LaCuOSe (space group P4/nmm), (100) surface, 8.0 Å film
functional: DFT (PBE)
electron affinity: 2.0 eV